We ran PBEsol on Y2CdAg in Fm-3m and found that its formation energy is -0.3 eV/atom. We ran TASK on CsGdSeS in P2/m (1 + 1 superlattice) and found that its largest spin moment on one atom is 6.770 μB. We ran optB86b-vdW on Ga2RuIr in Fm-3m (remark: doubtful: it includes the strain energy of another functional's geometry) and found that its formation energy is -0.4 eV/atom. We ran r2SCAN on rock-salt InSb and found that its density is 6.955 g/cm³, its mean distance to the nearest neighbour is 3.045 Å, its lattice constant a is 6.091 Å and its mean distance from Sb to its 6 nearest neighbours is 3.045 Å. As measured, InSb (zinc blende, F-43m) has a density of 5.74 g/cm³ (solid at melting point). When Al2SeSBrCl in Pm (1 + 1 superlattice) is calculated with PBEsol+D3, the onset of strong absorption (10 per μm) is 4.263 eV, the reflectance at 589 nm is 14.67 %, the refractive index at 589 nm is 2.241, the extinction coefficient at 589 nm is 0.000, the refractive index at 193 nm is 2.027 and the extinction coefficient at 193 nm is 1.337. When MnNbCo4 in Pmma (2 + 2 superlattice) is calculated with OFR2 (remark: doubtful: it includes the strain energy of another functional's geometry), the formation energy is -0.1 eV/atom. We ran PBEsol on Zr2Ti2Mn3Rh in P4/mmm (m/n superlattice, m = 4, n = 4) (remark: doubtful: it relaxed to a cell whose proportions differ from the given one's by over 8%) and found that its volume is 15 Å³/atom. When SnSe2 in I-42d is calculated with r2SCAN, the median energy of the optical transitions is 4.878 eV. We ran AM05 on VMoB3 in Amm2 (1 + 1 superlattice) and found that its calculated band gap is 0.0 eV. When NiPtO4 in P-3m1 (m/n superlattice, m = 2, n = 2) is calculated with HISS+SOC, the electron effective mass is 1.28 m_e. When Zn2SnGeAs4 in I-4 (m/n superlattice, m = 1, n = 1) is calculated with r2SCAN (remark: doubtful: a label or description may not fit the structure that was computed), the electron effective mass is 0.03 m_e. When Cs2BaSrSb2 in Pccm (1 + 1 superlattice) is calculated with r2SCAN, the electron effective mass is 0.27 m_e. We ran TM on Zr2Mn2Co2SnPb in P-4m2 (m/n superlattice, m = 1, n = 1) (remark: not the ground state; doubtful: the cells may be in different spin or electronic states, so their differences needn't come from the stated change) and found that its magnetic moment is 1.0 μB/atom. We ran MACE-MPA-0 (machine-learned potential) on BaSrMg2Co2Ga4 in P4/mmm (m/n superlattice, m = 2, n = 2) and found that its formation energy is -0.3 eV/atom. When MnNi2Pd2Cu3 in P4mm (m/n superlattice, m = 1, n = 1) is calculated with PET-OMat-S (machine-learned potential), the bulk modulus is 142 GPa. When ZrTaNbMoS8 in Pm (m/n superlattice, m = 2, n = 2) is calculated with optPBE-vdW (remark: doubtful: it includes the strain energy of another functional's geometry), the formation energy is -1.2 eV/atom.